monoclinic Sb4Se3Te3 in Pm, uniaxial strain ε = -3% along [100] | PET-OMAD-S+D3(BJ) (machine-learned potential) | strain energy per atom: 3.076 meV/atom | uniaxial stress (tension positive): -1.201 GPa
tetragonal AgTe2Se in I4/mmm, uniaxial strain ε = -4.5% along [001] | SevenNet-l3i5 (machine-learned potential) | strain energy per atom: 16.71 meV/atom | uniaxial stress (tension positive): -4.552 GPa
MgGeN2 in R3m, +1.6% biaxial strain in the (0001) plane | r²SCAN | strain energy per atom: 6.206 meV/atom | average in-plane stress (σ_xx + σ_yy)/2 (tensile > 0): 5.288 GPa
orthorhombic Hg2ZnTe3 in Imm2, uniaxial strain ε = +2% along [010] | PBE | strain energy per atom: 1.758 meV/atom | uniaxial stress (tension positive): 0.843 GPa